{"compound": "MgMn2O4 (magnesium manganite)", "space_group": "Cm", "system": "(110) slab, outermost layer a half-occupied layer of Mn, subsurface Mn and 4 O and, on the other side, outermost layer a half-occupied layer of Mn, subsurface Mg", "method": "r²SCAN+U", "mean surface energy γ [J m-2]": 1.54, "E − E_VBM of occupied surface states [eV]": 0.25, "average isotropic surface stress (positive = tensile) [N/m]": -0.1}